Simulation summary

Compound, Symmetry, Case, Functional, Remark, Result
Ge6SiSn5, "P3m1, No. 156", -, GFN1-xTB (tight binding), -, elastic stiffness coefficient c44 16.20 GPa
arsenic(III) selenide (As2Se3), -, "S-for-Se substitution (S_{Se}) (site 3 of 3) in a sheet, 1 in every 18 substituted", vdW-DF2, -, EA 4.57 eV
S2Se4SnTaZr, -, freestanding sheet, r2SCAN meta-GGA, doubtful: it includes the strain energy of another functional's geometry, ΔEf -1.00 eV atom⁻¹
CHf4N, "Cmmm, No. 65", -, PET-OMat-S (machine-learned potential), -, lowest optical phonon frequency at Γ (imaginary shown as negative) 39.55 1/cm
AlGaN2, "P3m1, No. 156", "(11-20) face, d_slab = 6.3 Å", DFT (PBEsol), -, computed band gap 2.26 eV
Ge4Si7Sn3, "Cm, No. 8", -, SCAN, doubtful: it includes the strain energy of another functional's geometry, ΔEf 0.11 eV atom⁻¹
PtS4Zr, "P3m1, No. 156", "Bi-for-Zr substitution (Bi_{Zr}), 1 in every 4 substituted", PBE+D3(BJ), -, a 3.644 Å; cell length c 10.62 Å; mean dopant–neighbour distance over the 6 closest atoms 2.702 Å; ΔV/V (per-atom volumes) -0.065 %
wurtzite CdSe, P63mc, "neutral Cd vacancy, 36-atom cell, Cd-rich", DFT (PBE), doubtful, defect formation energy 3.36 eV
BrMoTe4, "P-1, No. 2", -, rVV10, -, ΔEf -0.26 eV atom⁻¹
KNaO6Pd4, "R3m, No. 160", -, MACE-MPA-0 (machine-learned potential), -, Hill shear modulus 14.90 GPa; Hill Young's modulus EH 40.36 GPa; highest phonon frequency at q = 0 for the cell used in the calculation 478.7 1/cm; energy relative to the composition-weighted average of KPd2O3 and NaPd2O3 in their R-3m forms 14.71 meV per atom; Poisson's ratio νH in the Hill approximation 0.354
La3Y3Nb2O14, C2, -, rSCAN, doubtful: it includes the strain energy of another functional's geometry, energy relative to the composition-weighted average of La3NbO7 and Y3NbO7 in their Cmcm forms 4.664 meV per atom
Mg5O6Zn, "C2/m, No. 12", "neutral Mg vacancy defect (Vac_{Mg}) (site 2 of 3), relative to the pure elements, supercell of 36 atoms", PBEsol+D3(BJ), doubtful: it includes the strain energy of another functional's geometry, defect formation energy 8.65 eV
ReS4Ta, "Pm, No. 6", "freestanding sheet, 2 layers thick", HSEsol, -, computed minimum direct band gap 1.978 eV
Pt2SSe3, Cm, "neutral S-on-Pt antisite (next to 2 S and 4 Se), 36-atom cell", PBE+D3(BJ), -, average outward movement of the atoms coordinating the defect site 0.134 Å; maximum displacement of a host atom from its unrelaxed position 0.511 Å
LaOSbZn, -, "(100)-cut slab, ca. 8 Å thick, in the ordered crystal's own setting", WC, -, ionization potential 2.98 eV
Si4Ti3Zr, "Cmc2_1, No. 36", "neutral Zr vacancy defect (Vac_{Zr}), supercell size: 32 atoms", r2SCAN meta-GGA, -, DOS near EF (about ±0.4 eV) 0.449 states/eV per atom